According to r2SCAN+rVV10 with HSE06 band edges, F-43m CdTe(110)/P-4m2 HgCdTe2(100) [zincblende (110)], coincidence cell 4 (remark: this method missed its lab check) has a valence band offset ΔE_v (positive if lower in HgCdTe2) of -0.28 eV and a conduction band offset ΔE_c (positive if lower in HgCdTe2) of 0.58 eV.